Simulation summary

Task: estimate the HSE06 (relaxed in HSE06) + transition-state theory with r2SCAN prefactors result for an O vacancy in amorphous In-Ga-Zn oxide (In:Ga:Zn = 1:4:1) (mean over samples) (remark: a learned potential made the glass; not checked against measurements).
Answer: lg(D / cm² s⁻¹) at 100 °C for q = +2 -21.7, lg(D / cm² s⁻¹) at 200 °C for q = +2 -17.5, lg(D / cm² s⁻¹) at 300 °C for q = +2 -14.7 and lg(D / cm² s⁻¹) at 400 °C for q = +2 -12.8